Simulation summary

We ran PBEsol on TaIr2Cu (P4/mmm, tetragonal) and found that its DOS within ~0.4 eV of E_F is 0.295 states/eV per atom.

When YNi3Zn2 (Cmmm, orthorhombic) is calculated with HSE06, the DOS within ~0.4 eV of E_F is 0.429 states/eV per atom.

When Nb4NiAs (P4/mcc, tetragonal) is calculated with HSE12, the DOS within ~0.4 eV of E_F is 0.507 states/eV per atom.

We ran HSE06 on HfCu4Al (F-43m, cubic) and found that its DOS within ~0.4 eV of E_F is 0.364 states/eV per atom.

When thallium replacing indium (TlIn) in ordered LaIr2In0.5Ga1.5 (P-4m2, tetragonal) (substitution level 1/4) is calculated with PBEsol, the DOS within ~0.4 eV of E_F is 0.485 states/eV per atom.

We ran r²SCAN-L on AgAu3Sb (C2/c, monoclinic) and found that its DOS within ~0.4 eV of E_F is 0.329 states/eV per atom.

We ran vdW-DF3-opt1 on In3Te4 (R-3m, rhombohedral) and found that its DOS within ~0.4 eV of E_F is 0.278 states/eV per atom.

We ran rev-vdW-DF2 on hexagonal pentaniobium trisilicide and found that its DOS within ~0.4 eV of E_F is 0.712 states/eV per atom.